Formula  Case  Method  Remark  Ionization energy [eV]
ZrPtS₂Se₂  nanosheet, +4.5% uniaxial strain along the shortest lattice vector, other dimensions fixed  DFT-PBEsol  doubtful  5.92
PbO  sheet, -3% uniaxial strain in its plane, at right angles to a shortest lattice vector  DFT-PBEsol  -  4.70
ZrTi₂SnS₈  nanosheet, +1% equibiaxial in-plane strain  DFT-PBEsol  -  6.23
ZrSn₃S₈  nanosheet, uniaxial strain ε_yy = +0.75%, y in-plane and ⊥ shortest lattice vector  DFT-PBE  -  6.62
HfNBr  nanosheet  DFT-PBEsol  -  6.18
W₂Se₃S  nanosheet, +3% uniaxial strain along the shortest lattice vector, other dimensions fixed  HSE06@PBE  -  5.42
WTe₂  nanosheet, uniaxial strain ε_xx = +3%, x ∥ shortest lattice vector  DFT-PBEsol  -  4.80
SnS  nanosheet  DFT-PBE  -  4.41
InGaSe2  sheet, +3% biaxial strain in its plane  PBE+D3(BJ)  -  5.51
HfPtSSe₃  nanosheet  DFT-r2SCAN  doubtful  5.71
Sn₂SiGeSe₈  nanosheet, +4.8% equibiaxial in-plane strain  DFT-PBE  -  6.14
SbOBr  sheet  DFT-PBEsol  -  6.63
TlGaSeTe  sheet  rSCAN  doubtful  5.35
ZrSnS2Se2  sheet  DFT-HSE06  -  6.34
In₂SeS  nanosheet  DFT-r2SCAN  doubtful  6.49
ZrCl2  sheet  DFT-PBEsol  -  4.49
BiSbSe₂Te  nanosheet, uniaxial strain ε_xx = +4%, x ∥ shortest lattice vector  DFT-PBEsol  -  5.61
BN  nanosheet, +2.4% equibiaxial in-plane strain  DFT-r2SCAN  -  6.13
CaAl₂S₄  nanosheet  SCAN  -  5.61
Sb₄Se₃Te₃  nanosheet  revTPSS  doubtful  5.02
AlIn₄GaTe₃Se₃  nanosheet, +0.75% equibiaxial in-plane strain  DFT-r2SCAN  doubtful  5.67
Bi₃SbTe₆  nanosheet, +0.8% equibiaxial in-plane strain  DFT (LDA)  -  5.54
TaInPCl  sheet, +1.5% biaxial strain in its plane  DFT (LDA)  doubtful  4.34
GeSb₂Te₄  nanosheet  HSEsol  -  5.33